Crystal, System, Method, Remark, Passivation reaction energy (negative if exothermic) exchanging atoms with orthorhombic S8 and H2 molecules (Fermi level at mid-gap of Si0.25Ge0.75) [eV], "Passivation reaction energy (negative if exothermic) from H2S, releasing 1/2 H2, Fermi level at mid-gap of Si0.25Ge0.75 [eV]"
a Ge dangling bond (backed by two Ge and one Si) with added SH near the interface of SiO2 on relaxed Si0.25Ge0.75(001), 0.5 Å into the Si0.25Ge0.75 from interface 2, HSE06, "one site in one model; the site was built around H, so may be tight; a lower structure may be missing; its depth differs with its charge; not checked against measurements", -0.61, -0.18